crystal & space group & theory & result \\
\hline
Cu2Mn3Cr(PO4)6 & P1 & r2SCAN+U shifted to the HSE06 gap & refractive index (589 nm, 8° from c) 2.14; refractive index n for 589 nm light polarised nearly normal to the b–c plane 2.33; refractive index at 589 nm in a direction 29° from the b axis 2.43 \\
RbTlMgF6 & Imma & r2SCAN shifted to the HSE06 gap & index of refraction along a at a wavelength of 589 nm 1.50; refractive index along the b axis at 589 nm 1.46; n (E ∥ c, λ = 589 nm) 1.46 \\
MnSn2SbSe5 & Cmc21 & r2SCAN+rVV10 shifted to the HSE06 gap & index of refraction along a at a wavelength of 589 nm 4.60; refractive index along the b axis at 589 nm 4.13; n (E ∥ c, λ = 589 nm) 4.72 \\
CsKSiO3 & P-1 & r2SCAN shifted to the HSE06 gap & n(589 nm) at 23° from the a axis 1.61; refractive index (589 nm, 44° from c) 1.62; refractive index at 589 nm nearly normal to the ac plane 1.63 \\
SrPb2SnBr8 & P2/m & r2SCAN+rVV10 shifted to the HSE06 gap & refractive index (589 nm, 14° from c) 2.22; refractive index along the b axis at 589 nm 2.23; n(589 nm) at 14° from the a axis 2.24 \\
Li2TcO4 & I-42d & r2SCAN shifted to the HSE06 gap & index of refraction at 589 nm for light polarized perpendicular to the c-axis 1.72; n (E ∥ c, λ = 589 nm) 1.82 \\
Rb2La2PaS6 & C2/m & r2SCAN+rVV10 shifted to the HSE06 gap & index of refraction at 589 nm for light polarized perpendicular to the ab-plane 2.06; index of refraction along a at a wavelength of 589 nm 2.67; refractive index along the b axis at 589 nm 2.66 \\
CaNiSnO(PO4)2 & Pnma & r2SCAN+U shifted to the HSE06 gap & index of refraction along a at a wavelength of 589 nm 1.72; refractive index along the b axis at 589 nm 1.72; n (E ∥ c, λ = 589 nm) 1.70 \\
AlNbO4 & P2/c & r2SCAN shifted to the HSE06 gap & refractive index along the b axis at 589 nm 2.11; refractive index n for 589 nm light polarised nearly normal to the b–c plane 2.19; refractive index (589 nm, 8° from c) 2.26 \\
La3BiSe6 & Cmc2_1 & r2SCAN shifted to the HSE06 gap + SOC & index of refraction along a at a wavelength of 589 nm 3.05; refractive index along the b axis at 589 nm 2.85; n (E ∥ c, λ = 589 nm) 3.61 \\
KY(SO4)2 & R-3 & r2SCAN shifted to the HSE06 gap & index of refraction at 589 nm for light polarized perpendicular to the c-axis 1.60; n (E ∥ c, λ = 589 nm) 1.61 \\
MgZnMoO4 & Imma & r2SCAN+U shifted to the HSE06 gap & index of refraction along a at a wavelength of 589 nm 2.16; refractive index along the b axis at 589 nm 2.16; n (E ∥ c, λ = 589 nm) 2.56 \\
Li2MgH4 & Pbam & r2SCAN shifted to the HSE06 gap & index of refraction along a at a wavelength of 589 nm 1.83; refractive index along the b axis at 589 nm 1.88; n (E ∥ c, λ = 589 nm) 1.87 \\
K4RhO5 & I4 & r2SCAN shifted to the HSE06 gap & index of refraction at 589 nm for light polarized perpendicular to the c-axis 2.74; n (E ∥ c, λ = 589 nm) 2.04 \\
Na2TlFeO4 & P2/m & r2SCAN+U shifted to the HSE06 gap & index of refraction at 589 nm for light polarized perpendicular to the ab-plane 2.01; refractive index along the b axis at 589 nm 2.22; index of refraction along a at a wavelength of 589 nm 2.25 \\
Y2Te3 & R-3 & r2SCAN shifted to the HSE06 gap + SOC & index of refraction at 589 nm for light polarized perpendicular to the c-axis 3.55; n (E ∥ c, λ = 589 nm) 3.53 \\
K3Ca2RhO6 & C2/m & r2SCAN shifted to the HSE06 gap & refractive index along the b axis at 589 nm 0.00; index of refraction along a at a wavelength of 589 nm 1.51; index of refraction at 589 nm for light polarized perpendicular to the ab-plane 2.28 \\
Sr2AgSbO6 & P21/c & r2SCAN shifted to the HSE06 gap & n (E ∥ c, λ = 589 nm) 1.92; refractive index along the b axis at 589 nm 2.69; n(589 nm) for E ⊥ bc 2.96 \\
Na3Y3HfSe8 & R-3m & r2SCAN+rVV10 shifted to the HSE06 gap & index of refraction at 589 nm for light polarized perpendicular to the c-axis 2.72; n (E ∥ c, λ = 589 nm) 2.44 \\
K3Pb2PaS6 & C2/m & r2SCAN+rVV10 shifted to the HSE06 gap & index of refraction at 589 nm for light polarized perpendicular to the ab-plane 2.31; refractive index along the b axis at 589 nm 2.59; index of refraction along a at a wavelength of 589 nm 2.60 \\
La2O2(CN2) & P6_3/mmc & r2SCAN shifted to the HSE06 gap & index of refraction at 589 nm for light polarized perpendicular to the c-axis 1.89; n (E ∥ c, λ = 589 nm) 2.22 \\
K3NpSb2Se6 & C2/m & r2SCAN+rVV10 shifted to the HSE06 gap & index of refraction at 589 nm for light polarized perpendicular to the ab-plane 2.77; refractive index along the b axis at 589 nm 3.20; index of refraction along a at a wavelength of 589 nm 3.20 \\
KRhHF6 & P1 & r2SCAN shifted to the HSE06 gap & refractive index (589 nm, 44° from c) 1.58; refractive index at 589 nm in a direction 48° from the b axis 1.68; refractive index (589 nm, 46° from c) 1.76 \\
Be3Fe4Si3O12Se & P2 & r2SCAN+U shifted to the HSE06 gap & n(589 nm) at 23° from the a axis 1.79; refractive index along the b axis at 589 nm 1.81; refractive index (589 nm, 24° from c) 1.81 \\